DFT results

transition-state theory on HSE06-D3(BJ)//r2SCAN+rVV10 run on Cl-covered Si(001)-2×1, reaction Si2H6(g) + Cl* → SiH3* + SiH3Cl(g) (exchange with a surface group; the two bonds swap partners) at a surface Si atom, 2.36 nm² cell (remark: not checked against measurements) finished: log10 of the rate of crossing the barrier in s⁻¹ (from the gas at 1 Torr, per free site, 400 °C) = -14.3, log10 of the rate of crossing the barrier in s⁻¹ (from the gas at 1 Torr, per free site, 600 °C) = -10.6, log10 of the rate of crossing the barrier in s⁻¹ (from the gas at 1 Torr, per free site, 800 °C) = -8.3, log10 of the rate of crossing the barrier in s⁻¹ (from the gas at 1 Torr, per free site, 1000 °C) = -6.6, log10 of the rate constant of crossing the barrier in s⁻¹ (from the adsorbed state, 400 °C) = -6.5, log10 of the rate constant of crossing the barrier in s⁻¹ (from the adsorbed state, 600 °C) = -2.5
transition-state theory on r2SCAN+rVV10 run on Ru(0001) surface, no adsorbates or surface termination groups, reaction H2O → OH* + H* (dissociative adsorption), 1.01 nm² supercell (remark: this method missed its lab check on barriers) finished: log10 of the rate of crossing the barrier in s⁻¹ (from the gas at 1 Torr, per free site, 100 °C) = 2.6, log10 of the rate of crossing the barrier in s⁻¹ (from the gas at 1 Torr, per free site, 200 °C) = 2.6, log10 of the rate of crossing the barrier in s⁻¹ (from the gas at 1 Torr, per free site, 300 °C) = 2.6, log10 of the rate of crossing the barrier in s⁻¹ (from the gas at 1 Torr, per free site, 400 °C) = 2.7, log10 of the rate constant of crossing the barrier in s⁻¹ (from the adsorbed state, 100 °C) = 3.4, log10 of the rate constant of crossing the barrier in s⁻¹ (from the adsorbed state, 200 °C) = 5.3
transition-state theory on RPBE//r2SCAN+rVV10 run on β-Si3N4(0001) with 6.0 NH2 and 6.0 NH per nm², reaction N-Hf(NH2)(NEtMe)2* + NH3 → N-Hf(NH2)2(NEtMe)* + HNEtMe (co-reactant's ligand exchange; following N-H* + Hf(NEtMe)4 → N-Hf(NEtMe)3* + HNEtMe and then N-Hf(NEtMe)3* + NH3 → N-Hf(NH2)(NEtMe)2* + HNEtMe; the grafted Hf is bonded to one NH and one NH2 of the surface), 1.50 nm² cell (remark: r2SCAN+rVV10 missed its lab check on barriers; the products lie above the transition state) finished: log10 of the rate of crossing the barrier in s⁻¹ (from the gas at 1 Torr, per free site, 100 °C) = -3.1, log10 of the rate of crossing the barrier in s⁻¹ (from the gas at 1 Torr, per free site, 200 °C) = -2.0, log10 of the rate of crossing the barrier in s⁻¹ (from the gas at 1 Torr, per free site, 300 °C) = -1.3, log10 of the rate of crossing the barrier in s⁻¹ (from the gas at 1 Torr, per free site, 400 °C) = -0.7
transition-state theory on HSE06-D3(BJ)//r2SCAN+rVV10 run on clean Si(001)-(2×1), reaction Si2H6(g) → Si2H5* + H* (dissociative adsorption; Si2H5 goes to the Ge atom and H to the Si atom) at neighbouring atoms of two dimers in one row (bare Si and bare Ge), 2.36 nm² supercell (remark: r2SCAN+rVV10 missed its lab check on barriers; a state with two lone dangling bonds may have a lower, spin-polarized form) finished: log10 of the rate of crossing the barrier in s⁻¹ (from the gas at 1 Torr, per free site, 400 °C) = 3.4, log10 of the rate of crossing the barrier in s⁻¹ (from the gas at 1 Torr, per free site, 600 °C) = 3.1, log10 of the rate of crossing the barrier in s⁻¹ (from the gas at 1 Torr, per free site, 800 °C) = 3.0, log10 of the rate of crossing the barrier in s⁻¹ (from the gas at 1 Torr, per free site, 1000 °C) = 2.9, log10 of the rate constant of crossing the barrier in s⁻¹ (from the adsorbed state, 400 °C) = 8.5, log10 of the rate constant of crossing the barrier in s⁻¹ (from the adsorbed state, 600 °C) = 9.4
transition-state theory on ωB97M-V//r2SCAN+rVV10 run on hydroxylated α-cristobalite SiO2(101) with 4.9 single silanols per nm², reaction O-H* + WF6 → O-WF5* + HF (first ligand exchange), 1.63 nm² supercell (remark: r2SCAN+rVV10 missed its lab check on barriers) finished: log10 of the rate of crossing the barrier in s⁻¹ (from the gas at 1 Torr, per free site, 100 °C) = -6.5, log10 of the rate of crossing the barrier in s⁻¹ (from the gas at 1 Torr, per free site, 200 °C) = -5.2, log10 of the rate of crossing the barrier in s⁻¹ (from the gas at 1 Torr, per free site, 300 °C) = -4.3, log10 of the rate of crossing the barrier in s⁻¹ (from the gas at 1 Torr, per free site, 400 °C) = -3.6, log10 of the rate constant of crossing the barrier in s⁻¹ (from the adsorbed state, 100 °C) = 0.3, log10 of the rate constant of crossing the barrier in s⁻¹ (from the adsorbed state, 200 °C) = 2.4
transition-state theory on HSE06-D3(BJ)//r2SCAN+rVV10 with a ωB97M-V cluster correction run on otherwise Cl-covered Ge(001) with a (2×1) reconstruction, reaction Si2H6(g) → SiH3* + SiH3* (dissociative adsorption) at the two atoms of one dimer (bare Ge and bare Ge), 2.56 nm² supercell (remark: r2SCAN+rVV10 missed its lab check on barriers; the saddle may be that of another motion) finished: log10 of the rate of crossing the barrier in s⁻¹ (from the gas at 1 Torr, per free site, 500 °C) = 4.4, log10 of the rate constant of crossing the barrier in s⁻¹ (from the adsorbed state, 300 °C) = 8.2, log10 of the rate constant of crossing the barrier in s⁻¹ (from the adsorbed state, 400 °C) = 8.9, log10 of the rate constant of crossing the barrier in s⁻¹ (from the adsorbed state, 500 °C) = 9.4
transition-state theory on r2SCAN+rVV10 run on LaF3(0001) surface, ligand transfer F* + SiBr4 → Br* + SiFBr3, which hands Br to a top La atom (originally bonded to 9 F), 1.33 nm² supercell (remark: this method missed its lab check on barriers) finished: log10 of the rate of crossing the barrier in s⁻¹ (from the gas at 1 Torr, per free site, 150 °C) = 3.8, log10 of the rate of crossing the barrier in s⁻¹ (from the gas at 1 Torr, per free site, 250 °C) = 3.2, log10 of the rate of crossing the barrier in s⁻¹ (from the gas at 1 Torr, per free site, 350 °C) = 2.9, log10 of the rate constant of crossing the barrier in s⁻¹ (from the adsorbed state, 150 °C) = 8.6, log10 of the rate constant of crossing the barrier in s⁻¹ (from the adsorbed state, 250 °C) = 9.3, log10 of the rate constant of crossing the barrier in s⁻¹ (from the adsorbed state, 350 °C) = 9.8
transition-state theory on r2SCAN+rVV10 run on (10-10)-oriented AlN functionalized with a single NH2 at every surface Al site and a single H at every surface N site, reaction N-AlMe(OiPr)* + N → N-AlMe(OCMe2)* + NH (hydrogen abstraction by a radical; following N-H* + AlMe2(OiPr) → N-AlMe(OiPr)* + CH4; the grafted Al is bonded to one N and one NH2 of the surface), cell area 0.93 nm² (remark: not checked against measurements) finished: log10 of the rate of crossing the barrier in s⁻¹ (from the gas at 1 Torr, per free site, 100 °C) = 3.7, log10 of the rate of crossing the barrier in s⁻¹ (from the gas at 1 Torr, per free site, 200 °C) = 4.1, log10 of the rate of crossing the barrier in s⁻¹ (from the gas at 1 Torr, per free site, 300 °C) = 4.3, log10 of the rate of crossing the barrier in s⁻¹ (from the gas at 1 Torr, per free site, 400 °C) = 4.5, log10 of the rate constant of crossing the barrier in s⁻¹ (from the adsorbed state, 100 °C) = 9.8